The reaction Ru(EtCp)2 → C14H17Ru* + H* (by C-H scission; Ru(EtCp)2 = bis(ethylcyclopentadienyl)ruthenium) at a full inhibitor layer of 1,3-diisopropylimidazol-2-ylidene (bound by IiPr → C9H15N2* + ½ H2; 1.9 per nm²), less one molecule per cell, on bare Ru(0001) (1.57 nm² cell) was studied in r²SCAN+rVV10, where its QTAIM charge of the reacting Ru atom at the transition state equals 0.07 e, its QTAIM charge of the reacting C atom at the transition state equals -0.32 e and its QTAIM charge of the reacting H atom at the transition state equals -0.02 e.